r2SCAN+rVV10 predicts that Hf(MeCp)2Me(OMe) adsorbed on bare Ru(0001) (molecular adsorbate, areal density 0.63 nm⁻²) (remark: partly dissociated, with a bond stretched by over 18%; at best metastable, as a reacted form is lower in r2SCAN+rVV10) has a shortest Hf(adsorbate)-Ru(surface) bond length of 2.67 angstrom, a shortest O(adsorbate)-Ru(surface) bond length of 2.17 angstrom, a shortest H(adsorbate)-Ru(surface) bond length of 1.86 angstrom, a largest change in Hf-C bond length on adsorption of 1.333 angstrom and a largest change in C-H bond length on adsorption of 0.078 angstrom.